[HSE06] wurtzite ZnO (P63mc), Pd on Zn's site, charge +2, spin 1, about C3v symmetry, nucleus: Zn with 4 O at 1.94 to 2.01 Å, 3.37 Å from the atom with the most spin, mean of 6 alike: ⁶⁷Zn quadrupolar coupling constant C_Q = 16.9 MHz, EFG asymmetry parameter η = 0.10, Voronoi spin population of the atom = 0.008 electrons, PAW-sphere s spin population of the atom = -0.002 electrons, p contribution to the site's PAW-sphere spin magnetisation = 0.001 electrons, integrated d spin density inside the atomic PAW sphere = 0.010 electrons